Computed values

crystal; symmetry; functional; ⟨d_NN⟩ (Cu site, 2-fold coordination) [Å]
monoclinic copper aluminum disulfide; C2; GGA-PBEsol; 2.136